Computed values

tetragonal AgLiO4Sr2 (P4/mmm), +3% axial strain along [001] at fixed cross-section / MACE-MPA-0+D3(BJ) (machine-learned potential) / lowest optical phonon at the zone centre (negative if imaginary) 81.40 cm⁻¹
Hf3Fe2Ni (P4/mmm), +2% uniaxial strain along [100] / DFT-r2SCAN / lowest optical phonon at the zone centre (negative if imaginary) 66.52 cm⁻¹
cubic Fe3Rh (Pm-3m) / PET-OMat-S (machine-learned potential) (remark: not the ground state) / lowest optical phonon at the zone centre (negative if imaginary) 149.6 cm⁻¹
tetragonal B2NP (P-4m2), ε_biax = +3% in the (110) plane / GFN1-xTB (tight binding) / lowest optical phonon at the zone centre (negative if imaginary) 229.7 cm⁻¹
hexagonal BrHISc (P63mc) / r²SCAN+D3(BJ) / lowest optical phonon at the zone centre (negative if imaginary) 17.12 cm⁻¹
tetragonal Bi3GaHf2 (P-4m2) / DFT-r2SCAN / lowest optical phonon at the zone centre (negative if imaginary) 57.56 cm⁻¹
cubic Ba4Pt (Pm-3m) / vdW-DF-C09 / lowest optical phonon at the zone centre (negative if imaginary) 31.08 cm⁻¹
tetragonal AsTi2 (P4/nmm), lattice parameters set to Sc2As values / MACE-MPA-0 (machine-learned potential) / lowest optical phonon at the zone centre (negative if imaginary) 37.40 cm⁻¹
tetragonal AuGeIn2Sr (I4mm), -0.5% [110] uniaxial strain / PET-OMat-S (machine-learned potential) / lowest optical phonon at the zone centre (negative if imaginary) 50.57 cm⁻¹
tetragonal CuO2Y2 (I4/mmm), lattice parameters set to Y2AuO2 values / DFT-r2SCAN / lowest optical phonon at the zone centre (negative if imaginary) 65.15 cm⁻¹
tetragonal AuPtTi (I4mm) / DFT-PBEsol / lowest optical phonon at the zone centre (negative if imaginary) 113.2 cm⁻¹
Ti2W (I4/mmm), +3% biaxial strain in the (001) plane, other dimensions held / EAM (force field) / lowest optical phonon at the zone centre (negative if imaginary) 167.4 cm⁻¹
CsYCdSe3 (Cmcm) / DFT-r2SCAN / lowest optical phonon at the zone centre (negative if imaginary) 36.71 cm⁻¹ / mean lattice thermal conductivity at 300 K 1.150 W/(m K) / mean lattice thermal conductivity at 300 K with a single isotope of each element 1.162 W/(m K)
tetragonal BaGe3Pd (I4mm), 2 GPa / DFT-HSE06 / lowest optical phonon at the zone centre (negative if imaginary) 101.0 cm⁻¹
trigonal F6SnSr (P312) / WC / lowest optical phonon at the zone centre (negative if imaginary) 56.24 cm⁻¹
Ta2Si3C4Ge (R3m), at 6 GPa / DFT-PBEsol / lowest optical phonon at the zone centre (negative if imaginary) 37.48 cm⁻¹
monoclinic Cs5FH4 (C2/m) / DFT-r2SCAN / lowest optical phonon at the zone centre (negative if imaginary) 33.64 cm⁻¹
wurtzite-kesterite CZSiS, -2% [100] uniaxial strain / DFT-PBEsol / lowest optical phonon at the zone centre (negative if imaginary) 65.67 cm⁻¹ / mean electronic relative permittivity 7.767 / long-wavelength refractive index (mean over directions) 2.787
rhombohedral As4Ga3In2N (R3m), ε_biax = +2% in the (0001) plane / DFT-r2SCAN / lowest optical phonon at the zone centre (negative if imaginary) 37.36 cm⁻¹
LaMnAsO6 (P312) / DFT-r2SCAN / lowest optical phonon at the zone centre (negative if imaginary) 119.9 cm⁻¹
monoclinic AlInS3 (Cc) / DFT-PBEsol / lowest optical phonon at the zone centre (negative if imaginary) 56.35 cm⁻¹
rhombohedral HgMgS2 (R-3m) / vdW-DF-C09 / lowest optical phonon at the zone centre (negative if imaginary) 73.58 cm⁻¹
monoclinic Cd3Hg3Se2Te4 (Cm), +2.4% [010] uniaxial strain / DFT-PBEsol / lowest optical phonon at the zone centre (negative if imaginary) 20.06 cm⁻¹
tetragonal Mg6NiPd4Pt (I4/mmm), -1.6% [001] uniaxial strain / MACE-MPA-0 (machine-learned potential) (remark: doubtful: it relaxed to a cell whose proportions differ from the given one's by over 8%) / lowest optical phonon at the zone centre (negative if imaginary) 70.44 cm⁻¹
cubic Ba4PoTe3 (Pm-3m), ε_biax = +1.6% in the (001) plane / DFT-PBEsol / lowest optical phonon at the zone centre (negative if imaginary) 35.98 cm⁻¹ / mean electronic relative permittivity 6.335 / long-wavelength refractive index (mean over directions) 2.517
tetragonal Ba2Br2MgS2 (I4/mmm) / PET-OMat-S+D3(BJ) (machine-learned potential) / lowest optical phonon at the zone centre (negative if imaginary) 53.97 cm⁻¹
tetragonal NiRh4 (I4/m), 5 GPa / DFT-HSE06 / lowest optical phonon at the zone centre (negative if imaginary) 139.0 cm⁻¹
monoclinic AsGaNa (C2/m), (001) biaxial strain, ε_∥ = -3%, ε_⊥ = 0 / DFT-HSE06 / lowest optical phonon at the zone centre (negative if imaginary) 80.09 cm⁻¹
cubic Pd3Rh (Pm-3m), lattice parameters set to Pd3Ag values / MACE-MPA-0 (machine-learned potential) / lowest optical phonon at the zone centre (negative if imaginary) 112.0 cm⁻¹
monoclinic As2Bi3La6Sb (C2/m), 3 GPa / DFT-r2SCAN / lowest optical phonon at the zone centre (negative if imaginary) 46.73 cm⁻¹
L10 FePt (P4/mmm), at 6 GPa / DFT-r2SCAN / lowest optical phonon at the zone centre (negative if imaginary) 172.0 cm⁻¹
orthorhombic CdHgMgS3 (Imm2), lattice parameters set to MgHgZnS3 values / DFT-r2SCAN / lowest optical phonon at the zone centre (negative if imaginary) 11.02 cm⁻¹ / mean electronic relative permittivity 5.551 / long-wavelength refractive index (mean over directions) 2.356